Simulation summary

Compound & Symmetry & Method & Result \\
\hline
Al3 Cu4 Zn1 & Pmma & r2SCAN & mean net atomic charge of Cu from Bader analysis -0.96 e; mean net atomic charge of Zn from Bader analysis -0.05 e; mean net atomic charge of Al from Bader analysis 1.30 e \\
Al1 Fe4 Ge1 & C2/m & r2SCAN & mean net atomic charge of Fe from Bader analysis -0.18 e; mean net atomic charge of Al from Bader analysis 1.47 e; mean net atomic charge of Ge from Bader analysis -0.74 e \\
Mg1 Rh4 Sn3 Y2 & P$\bar{4}$m2 & r2SCAN & mean net atomic charge of Y from Bader analysis 1.79 e; mean net atomic charge of Mg from Bader analysis 1.54 e; mean net atomic charge of Rh from Bader analysis -1.29 e; mean net atomic charge of Sn from Bader analysis 0.02 e \\
Ni1 O6 Sr2 Zr1 & Fm$\bar{3}$m & r2SCAN+U & mean net atomic charge of Sr from Bader analysis 1.63 e; mean net atomic charge of Ni from Bader analysis 1.62 e; mean net atomic charge of Zr from Bader analysis 2.57 e; mean net atomic charge of O from Bader analysis -1.24 e \\
K2ScCl5 & Pnma & r2SCAN+rVV10 & mean net atomic charge of K from Bader analysis 0.88 e; mean net atomic charge of Sc from Bader analysis 2.00 e; mean net atomic charge of Cl from Bader analysis -0.75 e \\
Ba1 In1 Pt1 & C2/m & r2SCAN & mean net atomic charge of Ba from Bader analysis 1.26 e; mean net atomic charge of Pt from Bader analysis -1.18 e; mean net atomic charge of In from Bader analysis -0.07 e \\
Au2 Cs2 Se3 & C2/c & r2SCAN+rVV10 & mean net atomic charge of Cs from Bader analysis 0.80 e; mean net atomic charge of Au from Bader analysis -0.14 e; mean net atomic charge of Se from Bader analysis -0.44 e \\
Se6 Ta3 Y1 & P6$_3$22 & r2SCAN & mean net atomic charge of Y from Bader analysis 1.92 e; mean net atomic charge of Ta from Bader analysis 1.43 e; mean net atomic charge of Se from Bader analysis -1.04 e \\
Ca3 Se1 Te2 & Immm & r2SCAN+rVV10 & mean net atomic charge of Ca from Bader analysis 1.48 e; mean net atomic charge of Te from Bader analysis -1.46 e; mean net atomic charge of Se from Bader analysis -1.52 e \\
Ir6 Mg1 Zr5 & Immm & r2SCAN & mean net atomic charge of Mg from Bader analysis 1.61 e; mean net atomic charge of Zr from Bader analysis 1.72 e; mean net atomic charge of Ir from Bader analysis -1.70 e \\
Ga4 Ti5 & P6$_3$/mcm & r2SCAN & mean net atomic charge of Ti from Bader analysis 1.08 e; mean net atomic charge of Ga from Bader analysis -1.34 e \\
Au2 Ni1 O6 Sc1 & C2/c & r2SCAN+U & mean net atomic charge of Ni from Bader analysis 1.38 e; mean net atomic charge of Au from Bader analysis 1.26 e; mean net atomic charge of Sc from Bader analysis 2.13 e; mean net atomic charge of O from Bader analysis -1.00 e \\
Sc3 Si1 & Pnma & r2SCAN & mean net atomic charge of Sc from Bader analysis 0.96 e; mean net atomic charge of Si from Bader analysis -2.88 e \\
Ca8MgPt2 & C2/m & r2SCAN & mean net atomic charge of Ca from Bader analysis 1.12 e; mean net atomic charge of Mg from Bader analysis -2.38 e; mean net atomic charge of Pt from Bader analysis -3.31 e \\
Rh1 Si1 U1 & Pnma & r2SCAN & mean net atomic charge of U from Bader analysis 1.31 e; mean net atomic charge of Rh from Bader analysis -1.05 e; mean net atomic charge of Si from Bader analysis -0.25 e \\
Cl1 H1 Se1 Zr1 & R3m & r2SCAN+rVV10 & mean net atomic charge of Zr from Bader analysis 2.04 e; mean net atomic charge of H from Bader analysis -0.54 e; mean net atomic charge of Se from Bader analysis -0.83 e; mean net atomic charge of Cl from Bader analysis -0.66 e \\
Al9 Fe3 Y2 & C2/c & r2SCAN & mean net atomic charge of Y from Bader analysis 1.49 e; mean net atomic charge of Fe from Bader analysis -2.59 e; mean net atomic charge of Al from Bader analysis 0.53 e \\
Ga2 I8 In1 Rb1 & P$\bar{3}$ & r2SCAN+rVV10 & mean net atomic charge of Rb from Bader analysis 0.89 e; mean net atomic charge of In from Bader analysis 0.66 e; mean net atomic charge of Ga from Bader analysis 1.04 e; mean net atomic charge of I from Bader analysis -0.45 e \\
Cl5 Cs2 Ge1 Li1 & Cmc2$_1$ & r2SCAN+rVV10 & mean net atomic charge of Cs from Bader analysis 0.86 e; mean net atomic charge of Li from Bader analysis 0.90 e; mean net atomic charge of Ge from Bader analysis 1.17 e; mean net atomic charge of Cl from Bader analysis -0.76 e \\
Y8Ge5S & I-4 & r2SCAN & mean net atomic charge of Y from Bader analysis 1.58 e; mean net atomic charge of Ge from Bader analysis -2.20 e; mean net atomic charge of S from Bader analysis -1.63 e \\
C$_{30}$H$_{36}$N$_2$O$_2$ & P$\bar{1}$ & r2SCAN+rVV10 & mean net atomic charge of C from Bader analysis 0.12 e; mean net atomic charge of H from Bader analysis 0.05 e; mean net atomic charge of O from Bader analysis -1.25 e; mean net atomic charge of N from Bader analysis -1.33 e \\
Hf3TaSb & C2/m & r2SCAN & mean net atomic charge of Hf from Bader analysis 0.65 e; mean net atomic charge of Ta from Bader analysis -0.57 e; mean net atomic charge of Sb from Bader analysis -1.39 e \\
Ba3YRh2O9 & P-3m1 & r2SCAN & mean net atomic charge of Ba from Bader analysis 1.59 e; mean net atomic charge of Y from Bader analysis 2.17 e; mean net atomic charge of Rh from Bader analysis 1.72 e; mean net atomic charge of O from Bader analysis -1.15 e \\
Au2 Ca1 Zn10 & Fmmm & r2SCAN & mean net atomic charge of Ca from Bader analysis 1.40 e; mean net atomic charge of Au from Bader analysis -0.83 e; mean net atomic charge of Zn from Bader analysis 0.03 e \\